Calculated properties

* CaC2-type lutetium dicarbide (110) surface: DFT-PBE surface energy γ 0.7 J/m²
* CuAcSi (10-13) surface (space group P63/mmc, hexagonal): DFT-r2SCAN surface energy γ 1.2 J/m²
* Mo5B2As (001) surface (space group I4/mcm, tetragonal): r2SCAN+rVV10 surface energy γ 2.3 J/m²
* NiLuSi3 (100) surface (space group Cmmm, orthorhombic), ISPIN = 1: DFT-r2SCAN surface energy γ 1.6 J/m²
* O3-sodium cobalt oxide (10-17) surface (space group R-3m, rhombohedral), ISPIN = 1: r2SCAN+rVV10 surface energy γ 1.5 J/m²
* La8Ca3N9H2 (130) surface (space group P-1, triclinic): r2SCAN+rVV10 surface energy γ 0.8 J/m²
* Na2CO3 (space group C2/m), (110) surface: r2SCAN+rVV10 surface energy γ 0.6 J/m²
* AlZrNi2 (331) surface (space group Fm-3m, cubic), ISPIN = 1: DFT-r2SCAN surface energy γ 2.0 J/m²